Simulation summary

## Sc4Ni2Ga5 in No. 10
r2SCAN results
nearest neighbours (Ni–Ni): 2.50 Å
nearest neighbours (Ni–Ga): 2.52 Å
nearest neighbours (Sc–Ni): 2.61 Å
nearest neighbours (Ga–Ga): 2.62 Å

## Ca3Y2ScTe6 in No. 12
r²SCAN+rVV10 results
nearest neighbours (Sc–Te): 3.00 Å
nearest neighbours (Y–Te): 3.07 Å
nearest neighbours (Ca–Te): 3.10 Å

## Pd8Bi2Se in No. 12
r2SCAN results
nearest neighbours (Pd–Se): 2.47 Å
nearest neighbours (Pd–Bi): 2.70 Å

## ZnMnTe2 in No. 160
r²SCAN+rVV10 results
nearest neighbours (Zn–Te): 2.64 Å
nearest neighbours (Mn–Te): 2.70 Å

## Zn2PaBr8 in No. 12
r²SCAN+rVV10 results
nearest neighbours (Zn–Br): 2.40 Å
nearest neighbours (Pa–Br): 2.71 Å

## SrCo2SbF8 in P-1
r²SCAN+U results
nearest neighbours (Co–F): 2.08 Å
nearest neighbours (Sb–F): 2.24 Å
nearest neighbours (Sr–F): 2.45 Å

## ScMg3Rh4 in No. 166
r2SCAN results
nearest neighbours (Mg–Rh): 2.66 Å
nearest neighbours (Sc–Rh): 2.69 Å

## CsBa2NpI8 in No. 10
r²SCAN+U results
nearest neighbours (Np–I): 3.12 Å
nearest neighbours (Ba–I): 3.39 Å
nearest neighbours (Cs–I): 3.69 Å

## Sc4ZrRu5 in No. 123
r2SCAN results
nearest neighbours (Sc–Ru): 2.75 Å
nearest neighbours (Zr–Ru): 2.77 Å

## BaCoAl6 in No. 123
r2SCAN results
nearest neighbours (Co–Al): 2.51 Å
nearest neighbours (Al–Al): 2.60 Å
nearest neighbours (Ba–Al): 3.31 Å

## Pd4PtAu in P4/mmm
r2SCAN results
nearest neighbours (Pd–Pd): 2.77 Å
nearest neighbours (Pd–Pt): 2.77 Å
nearest neighbours (Au–Au): 2.79 Å

## Sc4CoSb in No. 15
r2SCAN results
nearest neighbours (Sc–Co): 2.60 Å
nearest neighbours (Sc–Sb): 3.01 Å